DFT results

Compound  Space group  Theory  Result
NbVMo2B4  Amm2  DFT-r2SCAN  C44 224 GPa; C55 202 GPa; C66 255 GPa
BaIn3Bi4  C2/m  r2SCAN+rVV10  C11 42.9 GPa; C12 33.0 GPa; C13 36.0 GPa; C22 63.0 GPa; C23 35.2 GPa; C33 49.4 GPa
monoclinic CaNF  C2/m  DFT-r2SCAN  C44 23.5 GPa; C55 45.8 GPa; C66 38.9 GPa; C15 3.1 GPa; C25 1.7 GPa; C35 3.5 GPa
hcp Ni  P63/mmc  DFT-r2SCAN  C11 389 GPa; C12 154 GPa; C13 116 GPa; C33 384 GPa; C44 57.3 GPa
NaB(OH)4  P21/c  r2SCAN+rVV10  C46 -5.0 GPa
PrZr2F11  Ibam  DFT-r2SCAN  C44 43.4 GPa; C55 52.1 GPa; C66 63.9 GPa
triclinic Rb4Nb2Si8O23  P-1  DFT-r2SCAN  C44 32.5 GPa; C55 41.9 GPa; C66 32.4 GPa; C14 11.9 GPa; C15 11.3 GPa; C16 -0.6 GPa
Ti3MoB4  Pm  DFT-r2SCAN  C11 479 GPa; C12 99.1 GPa; C13 129 GPa; C22 547 GPa; C23 124 GPa; C33 464 GPa